First-principles data

[PBEsol + spin-orbit coupling] L12 ScIr3 [Pm-3m]: median phonon energy weighted by contribution to the resistivity at 77 K = 14 meV
[DFT (r2SCAN)] YNi3Al9 [R32]: median phonon energy weighted by contribution to the resistivity at 77 K = 20 meV
[DFT (r2SCAN)] Mg2Pd [Fd-3m]: median phonon energy weighted by contribution to the resistivity at 77 K = 12 meV
[DFT (r2SCAN)] Sc2VCo3 [R-3m]: median phonon energy weighted by contribution to the resistivity at 77 K = 21 meV
[DFT (r2SCAN)] Ba3Ge2N2 [P21/m]: median phonon energy weighted by contribution to the resistivity at 77 K = 11 meV
[DFT (r2SCAN)] Cu3Ag [Pmma]: median phonon energy weighted by contribution to the resistivity at 77 K = 13 meV
[DFT (r2SCAN)] NbPd4 [I4/m]: median phonon energy weighted by contribution to the resistivity at 77 K = 15 meV
[DFT (r2SCAN)] BaNb7O9 [P4/mmm]: median phonon energy weighted by contribution to the resistivity at 77 K = 22 meV
[DFT (r2SCAN)] Ti3GeN2 [P63/mmc]: median phonon energy weighted by contribution to the resistivity at 77 K = 22 meV
[DFT (r2SCAN)] PrZn2Al2 [I4/mmm]: median phonon energy weighted by contribution to the resistivity at 77 K = 13 meV
[PBEsol + spin-orbit coupling] ScTe [P63/mmc]: median phonon energy weighted by contribution to the resistivity at 77 K = 11 meV
[DFT (PBEsol)] Nb3P [P42/n]: median phonon energy weighted by contribution to the resistivity at 77 K = 17 meV
[DFT (r2SCAN)] SrZn11 [I41/amd]: median phonon energy weighted by contribution to the resistivity at 77 K = 13 meV
[DFT (r2SCAN)] RhPtZn2 [Fm-3m]: median phonon energy weighted by contribution to the resistivity at 77 K = 13 meV
[PBEsol + spin-orbit coupling] In3Te4 [R-3m]: median phonon energy weighted by contribution to the resistivity at 77 K = 6.4 meV
[DFT (r2SCAN)] Zr6RuSb2 [P-62m]: median phonon energy weighted by contribution to the resistivity at 77 K = 8.8 meV
[DFT (r2SCAN)] YMg2ZrAu4 [P4/mmm]: median phonon energy weighted by contribution to the resistivity at 77 K = 5.3 meV
[DFT (r2SCAN)] AgSe2 [Pnnm]: median phonon energy weighted by contribution to the resistivity at 77 K = 7.9 meV
[DFT (r2SCAN)] MgPdSn [F-43m]: median phonon energy weighted by contribution to the resistivity at 77 K = 11 meV
[DFT (r2SCAN)] Cu6ZnGe [P-6m2]: median phonon energy weighted by contribution to the resistivity at 77 K = 14 meV
[DFT (r2SCAN)] TbIr3B2 [P6/mmm]: median phonon energy weighted by contribution to the resistivity at 77 K = 6.7 meV
[DFT (r2SCAN)] ZrCu2P2 [P-3m1]: median phonon energy weighted by contribution to the resistivity at 77 K = 16 meV
[PBEsol + spin-orbit coupling] HfCuGe [I4/mmm]: median phonon energy weighted by contribution to the resistivity at 77 K = 14 meV
[DFT (r2SCAN)] NbW6Mo [P4/mmm]: median phonon energy weighted by contribution to the resistivity at 77 K = 20 meV
[DFT (r2SCAN)] LaPdCuGe2 [I-4m2]: median phonon energy weighted by contribution to the resistivity at 77 K = 10 meV
[DFT (r2SCAN)] Li15Pd4 [I-43d]: median phonon energy weighted by contribution to the resistivity at 77 K = 9.1 meV
[DFT (r2SCAN)] Mo3B2 [P4/mbm]: median phonon energy weighted by contribution to the resistivity at 77 K = 22 meV
[DFT (r2SCAN)] La3SnO [Pm-3m]: median phonon energy weighted by contribution to the resistivity at 77 K = 9.6 meV
[DFT (r2SCAN)] YPdGa2 [Cmcm]: median phonon energy weighted by contribution to the resistivity at 77 K = 12 meV
[DFT (r2SCAN)] L12 ScRh3: median phonon energy weighted by contribution to the resistivity at 77 K = 17 meV
[DFT (r2SCAN)] CaMgAu5 [I-4m2]: median phonon energy weighted by contribution to the resistivity at 77 K = 6.8 meV
[DFT (r2SCAN)] Sc3AgGa5 [P-62m]: median phonon energy weighted by contribution to the resistivity at 77 K = 11 meV